Computed values

formula	symmetry	method	remark	elastic tensor component C11 [GPa]	elastic tensor component C12 [GPa]	elastic tensor component C13 [GPa]	elastic tensor component C33 [GPa]	elastic tensor component C44 [GPa]
InB2N2P	P3m1	PET-OMAD-S (machine-learned potential)	doubtful: the cell is unstable against strain in DFT	163.5	198.8	105.0	435.4	80.42
Zn3InPAs2	P-6m2	PET-OMAD-S (machine-learned potential)	-	107.6	54.56	47.13	104.2	-95.54
ZnCa2P2	I4/mmm	PBEsol+D3(BJ)	-	94.84	45.20	3.09	109.9	-31.49
ZnSnO2	P4mm	LDA	-	104.1	95.24	9.31	20.38	-7.72